Simulation summary

Within DFT (PBEsol), the (010) orthorhombic Zn4MgSe4Te surface (Imm2, orthorhombic) (film thickness 8.2 Å) is found to have an electron affinity of 3.77 eV. the (001) tetragonal GaSb surface (P4_2/mnm, tetragonal) (film thickness 4.3 Å) was studied in hybrid DFT (HSE06), where its electron affinity equals 3.72 eV. Experimentally, GaSb (zinc blende, F-43m) has an electron affinity of 4.06 eV. Within DFT (r2SCAN), the (010) orthorhombic La2LiO3H surface (Immm, orthorhombic) (film thickness 5.6 Å) is found to have an electron affinity of 1.64 eV. the (001) monoclinic ordered Zr0.5Ti0.5O2 surface (C2/m, monoclinic) (film thickness 21.7 Å) was studied in WC, where its electron affinity equals 3.83 eV. the (010) orthorhombic VZnO3 surface (Cmcm, orthorhombic) (film thickness 10.2 Å) was studied in HSEsol, where its electron affinity equals 3.93 eV. Within r2SCAN+D3(BJ)-ATM, a two-dimensional crystal of triclinic Au2SnF8 (P-1, triclinic) (2-layer-thick film) is found to have an electron affinity of 7.25 eV. the (001) trirutile Ta2ZnO6 surface (film thickness 18.3 Å) was studied in DFT (PBEsol), where its electron affinity equals 4.74 eV. The (001) surface of BaMoO4 (P21/m) (7.5 Å film) was studied in DFT (PBEsol), where its electron affinity equals 1.67 eV.